## hexagonal La2O3 (P-3m1), vacancy of O next to a vacancy of O, charge -3, spin 3/2, on the O site with 4 La at a mean 2.39 Å and the O site with 4 La at a mean 2.39 Å, about C2h symmetry, nucleus: O with 4 La at 2.31 to 2.42 Å, 2.4 Å from the atom with the most spin, mean of 4 alike
DFT-HSE06 results
remark: the ground state is unsure
isotropic ¹⁷O hyperfine coupling a: -1.23 MHz
axial ¹⁷O hyperfine coupling b (A∥ = a + 2b): 1.07 MHz
quadrupole coupling eQVzz/h of ¹⁷O: 1.15 MHz
field-gradient asymmetry η: 0.68
net spin on the atom (in its Voronoi cell): 0.136 electrons
net s spin on the atom (in its PAW sphere): 0.001 electrons